First-principles data

TM predicts that Ba4N2HBr (R-3m) has a hole effective mass m_h* harmonically averaged over directions of 1.566 m0.
r²SCAN gives a Fe-for-Co substitution in tetragonal Mn2CoAl (P4mm, no. 99) (1 of 8 replaced) a cell length a of 2.961 Å, a lattice constant c of 5.914 Å, a mean distance between the dopant and its 14 nearest neighbours of 2.709 Å and a relative variation of the volume per atom of 0.513 %.
r²SCAN0 gives a neutral vacant S site (site 2 of 4) in monoclinic ordered W0.25Mo0.75STe (Cm, no. 8) (24-atom supercell) (remark: doubtful: the run may have ended in a false, metastable or unconverged electronic or spin state) a theoretical occupied-unoccupied gap of 0.000 eV.
SCAN+rVV10 predicts that the (0 0 1) surface of triclinic SbAlTe3 (P-1, no. 2) (21.5 Å thick film) (remark: doubtful: it includes the strain energy of another functional's geometry) has a specific surface energy of 0.15 J/m².
HSE gives a Ni-for-Cu substitution (site 2 of 3) in monoclinic Y6CoCu5 (C2/m, no. 12) (1 of 10 replaced) a mean density of states in a window of roughly ±0.4 eV centred on E_F of 0.565 states/eV per atom.
HISS+SOC gives the (1 0 0) surface of tetragonal LaIr2GeP (P4/nmm, no. 129) (6.2 Å thick film) a mean density of states in a window of roughly ±0.2 eV centred on E_F of 0.445 states/eV per atom.
MS-PBEl predicts that the (100) surface of ZrAl2Si (I4/mmm) (9.6 Å film) has a theoretical VBM–CBM gap of 0.00 eV.
r²SCAN+SOC gives the (0 0 1) surface of tetragonal Zr2N (I4_1/amd, no. 141) (7.1 Å thick film) a mean density of states in a window of roughly ±0.2 eV centred on E_F of 0.464 states/eV per atom.
HSEsol predicts that the (11-20) surface of trigonal ordered Na0.5Li0.5BeP (P-3m1, no. 164) (5.5 Å thick film) has a theoretical VBM–CBM gap of 1.97 eV.
GGA-PBEsol gives a neutral Mg-on-Pt antisite (site 1 of 4) in Mg2ZrPt9 (P4/mmm) (24-atom cell) a mean density of states in a window of roughly ±0.4 eV centred on E_F of 0.591 states/eV per atom.
HISS gives a 2D slab of orthorhombic AuInTe2 (Pccm, no. 49) (1 ML) a theoretical VBM–CBM gap of 2.69 eV.
HISS predicts that an As-for-P substitution in hexagonal Mg2Cu3P (P6_3/mmc, no. 194) (1 of 6 replaced) has a mean density of states in a window of roughly ±0.4 eV centred on E_F of 0.151 states/eV per atom.
r²SCAN gives a Zn-for-Ag substitution (5-fold site) in tetragonal La2Ag3InAl4 (P-4m2, no. 115) (1 of 12 replaced) an energy of substitution of -0.28 eV.
optPBE-vdW predicts that a neutral Au-on-Cu antisite defect (next to 1 Al, 8 Au and 5 Cu) in tetragonal Au5Cu4Al (P4/mmm, no. 123) (40-atom supercell) has a mean density of states in a window of roughly ±0.4 eV centred on E_F of 0.286 states/eV per atom.
GGA-PBEsol predicts that the (10-10) surface of hexagonal La6RhSn2 (P-62m, no. 189) (14.7 Å thick film) has a mean density of states in a window of roughly ±0.2 eV centred on E_F of 1.133 states/eV per atom.
r²SCAN+SOC predicts that the (0 1 0) surface of orthorhombic Y3Ir (Pnma, no. 62) (4.6 Å thick film) has a vacuum work function of 2.69 eV.
HSE gives monoclinic La2BiSbO8 (C2, no. 5) an average distance from Bi to its 6 nearest neighbors of 2.121 Å and an average distance from Sb to its 6 nearest neighbors of 2.032 Å.
HSE gives a neutral As vacancy (site 1 of 2) in In5N2PAs2 (Cm) (30-atom cell) a mean density of states in a window of roughly ±0.4 eV centred on E_F of 0.107 states/eV per atom.
GGA-PBEsol gives the (10-10) surface of hexagonal LaIrSb (P-62m, no. 189) (12.9 Å thick film) a mean density of states in a window of roughly ±0.2 eV centred on E_F of 0.472 states/eV per atom.
WC gives La2AlSi (P21/m) a mean density of states in a window of roughly ±0.2 eV centred on E_F of 0.947 states/eV per atom.
GAM predicts that a Ga-for-Ti substitution in orthorhombic CaTi2O4 (Cmcm, no. 63) (1 of 12 replaced) has an energy of substitution of 2.25 eV.
GGA-PBEsol gives hexagonal TaNi3 (P6_3/mmc, no. 194) a mean density of states in a window of roughly ±0.4 eV centred on E_F of 0.520 states/eV per atom.
GGA-PBEsol predicts that the (1 0 0) surface of orthorhombic Y2Co2Ga (Cmmm, no. 65) (7.4 Å thick film) has a vacuum work function of 3.59 eV.
GGA-PBEsol predicts that the (0 1 0) surface of orthorhombic CuSbSe (Pnma, no. 62) (6.1 Å thick film) has an ionization potential of 4.83 eV.